Calculated properties

[optB88-vdW] In3Sc4N7 in C2/m, +1% [010] uniaxial strain: hole effective mass (harmonic mean over directions) = 0.462 m0
[LDA] SnGe2S3 in P3m1 (remark: doubtful: the gap is so narrow that the bands may be inverted): hole effective mass (harmonic mean over directions) = 0.133 m0
[PBEsol] Sn2CoTaO6 in Fm-3m: hole effective mass (harmonic mean over directions) = 1.043 m0
[LDA] Sn2LaKO6 in P4/mmm (remark: doubtful): hole effective mass (harmonic mean over directions) = 2.016 m0
[PBE+D3(BJ)] WSSe in Cm, +3% [010] uniaxial strain: hole effective mass (harmonic mean over directions) = 0.686 m0, strain-induced change in total energy = 10.17 meV atom⁻¹, stress along the uniaxial loading direction (positive for tension) = 5.610 GPa
[PBEsol] ordered Hf0.5Zr0.5O2 in R-3m: hole effective mass (harmonic mean over directions) = 0.708 m0
[PBE] ordered Hf0.25Zr0.75O2 in Pmmm, under 6 GPa (remark: doubtful): hole effective mass (harmonic mean over directions) = 0.707 m0
[PW91] BiSbSeTe2, 2D sheet (remark: doubtful): hole effective mass (harmonic mean over directions) = 0.271 m0